- CH$_{4}$ (I$\bar{4}$3m, no. 217), at a pressure of 2 GPa: r²SCAN+D4 (remark: doubtful: the pseudopotential, basis or grid may have caused an error) volume 7.2 Å³ per atom
- Pd$_{5}$Sn$_{7}$ (I4mm, no. 107), uniaxially strained by -4.5% along [100]: MN15-L density of states within about 0.4 eV of the Fermi level 0.338 states/eV per atom
- La$_{4}$NiPt$_{3}$Si$_{4}$ (C2, no. 5): MACE-MPA-0 (machine-learned potential) bulk modulus 84 GPa
- CLiO$_{3}$ (R$\bar{3}$c, no. 167): r2SCAN reflectance at 589 nm 15.10 %, refractive index at 589 nm 1.961, extinction coefficient at 589 nm 0.687, refractive index at 193 nm 1.340, extinction coefficient at 193 nm 0.147
- Ge$_{3}$Hf$_{3}$N$_{8}$ (R$\bar{3}$m, no. 166): r²SCAN+D3(BJ) static dielectric constant 23.4
- Mg$_{3}$SSe$_{2}$ (Immm, no. 71): PBEsol volume 19.2 Å³ per atom
- AlGaZn$_{2}$ (C2/m, no. 12): rMS-RPBEl formation energy 0.02 eV per atom
- Al$_{2}$GaPSb$_{2}$ (Imm2, no. 44): LDA calculated smallest direct gap 0.584 eV
- Al$_{5}$As$_{3}$P$_{2}$ (Cm, no. 8): WC hole mass (harmonic mean over directions) 0.305 m_e
- B$_{4}$ScTi (P6/mmm, no. 191), m/n superlattice, m = 2, n = 2: TM formation energy -1.01 eV per atom
- Br$_{3}$CsK$_{2}$ (Immm, no. 71): HSE06 (remark: doubtful: it includes the strain energy of another functional's geometry) formation energy -1.93 eV per atom
- Ba$_{4}$C$_{2}$CuLiO$_{10}$ (I$\bar{4}$2m, no. 121), uniaxially strained by -0.75% along [100]: HSE06 volume 14.1 Å³ per atom
- GaPtZr$_{4}$ (I422, no. 97): HSE06 (remark: without LO-TO splitting) highest zone-center phonon frequency 237 cm⁻¹
- As$_{3}$Be$_{4}$Na (R$\bar{3}$m, no. 166): PET-OMat-S (machine-learned potential) volume 16.2 Å³ per atom
- Ca$_{2}$LaO$_{6}$Ta (C2/m, no. 12): PBEsol volume 14.1 Å³ per atom
- Au$_{2}$CS$_{3}$ (P2$_{1}$/m, no. 11): r²SCAN+D3(BJ) density 6.794 g/cm³, mean distance to the nearest neighbour 1.905 Å, lattice constant a 3.730 Å, lattice constant b 10.75 Å, lattice constant c 6.138 Å, β of the conventional cell 94.15 °
- AlInSe$_{2}$Te (Cm, no. 8), (001) plane strained biaxially by +0.8%: TM calculated band gap 0.00 eV
- CN$_{2}$Rb$_{2}$ (C2/m, no. 12): PBEsol formation energy -0.48 eV per atom
- GeSn (Cmc2$_{1}$, no. 36): r2SCAN density of states within about 0.2 eV of the Fermi level 0.470 states/eV per atom, mean Fermi velocity 9.077 10⁵ m/s, Drude plasma energy (mean over directions) 6.612 eV, resistivity times mean free path, ρλ (mean over directions) 12.11 10⁻¹⁶ Ω m²
- AsLi$_{2}$S$_{4}$Zn (I$\bar{4}$2m, no. 121): WC (remark: doubtful: the average over energy may be far from the value at the Fermi level itself, and can even change the other way) density of states within about 0.2 eV of the Fermi level 0.374 states/eV per atom
- CN$_{3}$VW$_{3}$ (P$\bar{6}$m2, no. 187): SCAN volume 9.8 Å³ per atom
- Ba2PtAu (Amm2), at 6 GPa: HSE06 volume 28.2 Å³ per atom
- AlCuSTe (Cc, no. 9), (001) plane strained biaxially by +2%: PBEsol (remark: doubtful) static dielectric constant 10.9
- Cd$_{3}$Mg$_{2}$S$_{4}$Se (Imm2, no. 44), (001) plane strained biaxially by +0.75%: r²SCAN-L calculated band gap 1.91 eV